Calculated properties

Cu; r2SCAN meta-GGA; density of states within about 0.2 eV of the Fermi level 0.284 states/eV per atom; mean Fermi velocity 11.51 10⁵ m/s; shear modulus (Hill average) 56.62 GPa; Young's modulus (Hill average) 151.9 GPa; elastic constant C11 198.0 GPa; elastic constant C12 141.0 GPa; vs experiment: shear modulus = 46 GPa (fcc), Young's modulus = 120 GPa (293 K, soft), C11 = 168.3 GPa (fcc), C12 = 121.4 GPa (fcc)
cubic BaSrHf2O6 (space group Fm-3m); HSE06@PBE; calculated band gap 5.46 eV
orthorhombic HfSi2O6 (space group C222), pressurized to 2 GPa; HSE06@PBE; calculated band gap 6.74 eV
monoclinic In5Ga3Te8 (space group C2); GGA-PBE (remark: doubtful: it includes the strain energy of another functional's geometry); formation energy -0.25 eV per atom
hexagonal Co4SnP (space group P-6m2); MACE-MPA-0 (machine-learned potential); volume 12.3 Å³ per atom
SnGeSb2Te5 (space group R3m); DFT-LDA; volume 30.4 Å³ per atom
orthorhombic Mg3Zn5O8 (space group Imm2), (010)-plane biaxial strain: +0.75%; CHGNet 0.3.0+D3(BJ) (machine-learned potential); energy relative to the unstrained cell 0.710 meV/atom; mean in-plane stress, positive in tension 1.133 GPa
In2GaAl2P5 (space group Cm), -1% biaxial strain in the (001) plane; AM05; calculated smallest direct gap 1.659 eV
orthorhombic ZnGePAs (space group I212121); PET-OMAD-S (machine-learned potential); volume 21.0 Å³ per atom
wurtzite GeC, from an initial WZ structure; SevenNet-0 (machine-learned potential); formation energy 0.41 eV per atom
rhombohedral CsNaF2 (space group R-3m); revPBE; electron effective mass 0.46 electron masses
monoclinic Sc3Y2Al3N8 (space group Cm); GLLB-SC; calculated smallest direct gap 2.732 eV
cubic BaZrO3 (space group Pm-3m); r2SCAN meta-GGA; electron effective mass 0.52 electron masses
MnCoNi2 (space group C2/m); DFT-LDA; volume 9.9 Å³ per atom
Cd3STe2 (space group Cm), -2.4% biaxial strain in the (001) plane; r2SCAN meta-GGA; lattice constant a 18.96 Å; lattice constant b 4.375 Å; lattice constant c 9.192 Å; density 5.589 g/cm³; mean distance to the nearest neighbour 2.652 Å; shortest distance from S to its first shell of neighbours 2.542 Å
L12 PdAu3; PET-OMat-S (machine-learned potential); shear modulus (Hill average) 22.94 GPa; Young's modulus (Hill average) 65.33 GPa; elastic constant C11 159.8 GPa; elastic constant C12 134.9 GPa; elastic constant C44 34.57 GPa; Poisson's ratio (Hill average) 0.424